At the transition-state theory on rev-vdW-DF2//r2SCAN+rVV10 level, the reaction [C2H5O]* + MoOCl4 → Cl* + [C2H5O]MoOCl3 at a full inhibitor layer of ethanol (bound by EtOH + OH* → C2H5O* + H2O; 3.4 per nm²) on a-SiO₂ with a surface OH coverage of 4.1 per nm² (1.45 nm² cell, gas at 10 Pa) (remark: not checked against measurements; an unconfirmed saddle; one patch of a glass that a learned potential made; the slab has a lower form; with estimated vibrations) shows a k_B T² d ln k/dT for the reaction from the adsorbed state at 400 °C of 1.00 eV, a log10 of the first-order rate constant for reaction of the adsorbed species, in s⁻¹, at 400 °C of 4.3, a log k_b (base 10, backward reaction, s⁻¹) at 400 °C of 5.9 and a log10 of the reaction probability at 400 °C of -9.1.

At the transition-state theory on r2SCAN+rVV10 level, the reaction N-H* + ZrCp(NMe2)3 → N-Zr(C5H5)(NMe2)2* + HNMe2 (ZrCp(NMe2)3 = (cyclopentadienyl)tris(dimethylamido)zirconium) on a-Si₃N₄ with 4.3 NH₂/nm² and 4.3 NH/nm² (1.16 nm² cell, gas at 10 Pa) (remark: this method missed its lab check on sticking probabilities; its edge-sharing tetrahedra may be unusually reactive; one patch of a glass that a learned potential made; the slab has a lower form) shows a k_B T² d ln k/dT for the reaction from the adsorbed state at 250 °C of 0.41 eV, a log10 A (s⁻¹), reaction from the adsorbed state, 250 °C of 10.9, a log10 of the first-order rate constant for reaction of the adsorbed species, in s⁻¹, at 250 °C of 6.9, a log k_b (base 10, backward reaction, s⁻¹) at 250 °C of 10.0 and a log10 of the reaction probability at 250 °C of -2.6.